compound & symmetry & system & functional & remark & result \\
\hline
Ga3PAs2 & Imm2 & - & DFT-PBEsol & - & directional harmonic mean hole mass ⟨1/mh*⟩⁻¹ 0.118 m_e; polycrystalline shear modulus in the Voigt-Reuss-Hill approximation 46.44 GPa; isotropic Young's modulus in the Voigt–Reuss–Hill (VRH) scheme 115.3 GPa; Poisson's ratio (Hill) 0.241; HV (empirical estimate) 7.013 GPa \\
Ti2LaNaO6 & I-42m & P = 4 GPa & DFT-PBEsol & doubtful & directional harmonic mean hole mass ⟨1/mh*⟩⁻¹ 1.989 m_e \\
TlGeI3 & R3m & uniaxially strained by -0.8% along [0001] & DFT-PBEsol & - & directional harmonic mean hole mass ⟨1/mh*⟩⁻¹ 0.068 m_e; strain energy 0.130 meV atom⁻¹; uniaxial stress (tension positive) -0.104 GPa \\
AlGa2ScO6 & R3 & +2.4% shear deformation between [11-20] and [1-100] & DFT-PBE & - & directional harmonic mean hole mass ⟨1/mh*⟩⁻¹ 2.019 m_e; strain energy 1.728 meV atom⁻¹; τ_shear 2.265 GPa \\